DFT results

KTlCl2(110) surface [Fm-3m], d_slab = 8.0 Å
functional: WC
remark: doubtful: it includes the strain energy of another functional's geometry
E_surf: 0.25 J/m^2

BaV2CoO8(10-10) surface [P-3], d_slab = 13.4 Å
functional: r2SCAN+rVV10
remark: doubtful: the cells may be in different spin or electronic states, so their differences needn't come from the stated change
E_surf: 0.28 J/m^2

HfPd4Zn5 [P4/mmm], (101) surface, 12.1 Å film
functional: r2SCAN
E_surf: 1.69 J/m^2

Au5In2Sb2(0001) surface [P-3m1], d_slab = 13.6 Å
functional: r2SCAN
E_surf: 0.94 J/m^2

TaAlSi(0001) surface [P3_212], d_slab = 9.0 Å
functional: rev-vdW-DF2
remark: doubtful: it includes the strain energy of another functional's geometry
E_surf: 2.23 J/m^2

Ta3C2 [R-3m], (11-20) surface, 7.8 Å film
functional: PBEsol
E_surf: 3.77 J/m^2

RbLiSe(100) surface [P4/nmm], d_slab = 6.8 Å
functional: PET-MAD-S 1.6 (machine-learned potential)
E_surf: 0.41 J/m^2

La2Pd2O5 [P42/m], (110) surface, 9.4 Å film
functional: PBEsol
E_surf: 1.17 J/m^2

CdO(001) surface [Fm-3m], d_slab = 21.2 Å
functional: r2SCAN
E_surf: 0.76 J/m^2
lab value: CdO (Fm-3m): mean surface energy = 0.5 J/m² (rough surface enthalpy from heat of dissolution of powder, heat of solution calorimetry)

AlSnO3(11-20) surface [P-31m], d_slab = 5.0 Å
functional: MACE-MPA-0+D3(BJ) (machine-learned potential)
E_surf: 0.82 J/m^2

Mg3Ga(11-20) surface [P-6m2], d_slab = 9.5 Å
functional: MACE-MPA-0 (machine-learned potential)
E_surf: 0.67 J/m^2

D0a TiCu3(100) surface, d_slab = 8.5 Å
functional: HSE06
remark: doubtful: it includes the strain energy of another functional's geometry
E_surf: 1.83 J/m^2

MoRh4Pt4 [I4/mmm], (100) surface, 16.3 Å film
functional: HSE06
remark: doubtful: it includes the strain energy of another functional's geometry
E_surf: 2.54 J/m^2

Ir2O2F3(001) surface [C2/c], d_slab = 10.8 Å
functional: SevenNet-0 (machine-learned potential)
E_surf: 0.89 J/m^2

MgSc5Zn4(101) surface [P4/mmm], d_slab = 9.7 Å
functional: r2SCAN+D3(BJ)-ATM
E_surf: 1.69 J/m^2

InRhO3 [Pnma], (100) surface, 10.8 Å film
functional: r2SCAN
E_surf: 1.71 J/m^2

Pt3Pd2 [I4/mmm], (110) surface, 3.9 Å film
functional: r2SCAN+SOC
E_surf: 1.98 J/m^2

Rh4Ni(100) surface [I4/m], d_slab = 8.8 Å
functional: HSEsol
remark: doubtful: it includes the strain energy of another functional's geometry
E_surf: 3.06 J/m^2

MgCd3S2Te2 [Cm], (010) surface, 10.9 Å film
functional: SCAN+rVV10
remark: doubtful: it includes the strain energy of another functional's geometry
E_surf: 0.44 J/m^2

V4AuCuC2(11-20) surface [P-6m2], d_slab = 7.2 Å
functional: HSE06
remark: doubtful: it includes the strain energy of another functional's geometry
E_surf: 2.68 J/m^2

Ga3Al2NP4(010) surface [Cm], d_slab = 3.7 Å
functional: r2SCAN+D3(BJ)
remark: doubtful: it includes the strain energy of another functional's geometry
E_surf: 0.81 J/m^2

ilmenite-type MgGeO3(10-11) surface [R-3], d_slab = 16.4 Å
functional: MACE-MPA-0 (machine-learned potential)
E_surf: 1.52 J/m^2

Ag2In(010) surface [Pnma], d_slab = 8.4 Å
functional: PBEsol
E_surf: 0.92 J/m^2

V8Cr [I4/mmm], (101) surface, 5.6 Å film
functional: LDA
remark: doubtful: it includes the strain energy of another functional's geometry
E_surf: 3.20 J/m^2

Co2Pd2Ni3(110) surface [Imm2], d_slab = 10.4 Å
functional: PBEsol
E_surf: 2.02 J/m^2

CaY2Cu6(10-10) surface [P6/mmm], d_slab = 12.5 Å
functional: PBEsol
E_surf: 1.46 J/m^2

Mg3ZnIn2(110) surface [P4/mmm], d_slab = 4.4 Å
functional: PBEsol
E_surf: 0.72 J/m^2

Cd3HgS3Se [Cm], (010) surface, 4.2 Å film
functional: PBEsol
E_surf: 0.28 J/m^2

AuSnBi(110) surface [F-43m], d_slab = 9.7 Å
functional: PET-OMAD-S (machine-learned potential)
E_surf: 0.43 J/m^2

LaPt(110) surface [Fm-3m], d_slab = 8.4 Å
functional: r2SCAN
E_surf: 1.06 J/m^2

Y6RhZn5(010) surface [Cmmm], d_slab = 7.4 Å
functional: PBEsol
E_surf: 1.24 J/m^2

WSi(100) surface [P4/nmm], d_slab = 11.0 Å
functional: PBEsol
E_surf: 3.35 J/m^2